First-principles data

crystal & case & theory & remark & result \\
\hline
amorphous InGaZnO₄ (a-InGaZnO₄) & Zn atom (with a share of the trapped electrons; neighbours O at 2.08, 2.08, 2.08 and 2.30 Å; nearest metal Zn at 2.53 Å; 1.79 Å from the defect) at an O vacancy with one H 3.5 Å away (charge -1; as H on metal; the missing O was bonded to 3 In and 1 Zn; the metals nearest to the vacant site are Zn at 1.5 Å, Zn at 1.7 Å, Zn at 1.8 Å, Zn at 2.4 Å and Zn at 3.2 Å) & r2SCAN meta-GGA & such values missed their lab check; a learned potential made the glass; metals trap two of the electrons, and in HSE06 such forms are almost never as stable as charge +1; includes a lasting rearrangement of the glass & ⁶⁷Zn quadrupole coupling constant (C_Q) 13.7 MHz; ηQ 0.32 \\
reaction Ni(CH2CHCH2)(Cp)* → Ni(cyclo[CCHCHCHCH])(CH2CHCH2)* + H* on Si-terminated NiSi2(111) precovered with 7.8 Cl per nm² & 1.15 nm² surface supercell & rev-vdW-DF2 & the surface itself rearranges; the layer rearranges into a higher form than its reference, and a lower one may exist; a lower path may have been missed & length of the breaking C-H bond in the transition state 1.45 Å; magnitude of the TS imaginary frequency with the slab atoms held fixed 921 cm-1; net adsorbate charge at the transition state from Bader analysis -0.21 e; ZPE correction to Ea,fwd -0.16 eV \\
threefold-coordinated Ga atom with one dangling bond and three N neighbours, near the interface between Si₃N₄ and GaN(11̄00) & 0.6 Å deep in GaN, measured from interface 1 & r2SCAN meta-GGA & one site in one model; the same calculation in HSE06 failed its lab check on Si and SiC & spacing of the (q/q−1) and (q+1/q) charge transition levels, U_eff = ε(q/q−1) − ε(q+1/q), at q = 0 0.56 eV \\
amorphous Ga2O3 & Ga atom (with a share of the trapped electrons; neighbours O at 1.91, 2.03, 2.05 and 2.19 Å; nearest metal Ga at 2.51 Å; 1.6 Å from the defect) at an O vacancy (charge 0; the missing O was bonded to 3 Ga; nearest metals Ga at 1.6 Å, Ga at 1.6 Å, Ga at 2.7 Å, Ga at 3.1 Å and Ga at 3.6 Å) & r2SCAN meta-GGA & a learned potential made the glass & excess s-electron population in the atomic sphere over that of the same atom in the absence of the defect 0.12 \\
the gas-phase protolysis Mo(CH3O)Cl3 + CH3OH → Mo(CH3O)2Cl2 + HCl & - & ωB97X-D3(BJ) & - & d(Mo–O) of the new bond in the first product 1.84 Å; Mayer bond order (MBO) of the newly formed Mo–O bond in the first product 1.00; Mo Hirshfeld charge (first product) 0.74 e; r_H–Cl (new bond in product 2) 1.28 Å; second-product Mayer bond order for the newly created H–Cl bond 0.99 \\
Ge(111), with one H on each top Ge atom & etch step (*Ge)GeHCl2 → *GeCl + GeHCl(g) (GeHCl leaving), 1.25 nm² cell & HSE06-D3(BJ)//r²SCAN+rVV10 & not checked against measurements & reaction energy to the adsorbed products, before desorption 1.19 eV \\
GaN(101̄0) surface passivated with one fluorine atom on every top-layer gallium and one hydrogen atom on every top-layer nitrogen & etch step *Ga + *NH + HF(g) + NH3(g) → *Ga-F + *NH-H + NH3(g) (HF splitting its H-F bond over Ga and NH, with NH3 as the proton's relay), 0.99 nm² supercell & r²SCAN+rVV10 & the saddle covers only a later part of the step & change Δp in the outward component of the cell's electric dipole moment from the starting surface to the activated complex 0.41 e Å \\
vacant O site in amorphous In–Sn–Zn oxide (In:Sn:Zn = 4:1:1) & avg. over sites & DD-PBE0 & a learned potential made the glass; not checked against measurements; some of its traps are shallow in r2SCAN, and may ionise in a larger cell; leaves out sites that trap nothing; at some sites another trap is over 1 eV lower & Ec − ε(0/2+) -0.38 eV; trap depth below EC of the (+2/0) level, after any downhill migration hop in each charge state -0.55 eV; +2/0 transition level below the conduction band, with both charges kept at one site 0.00 eV \\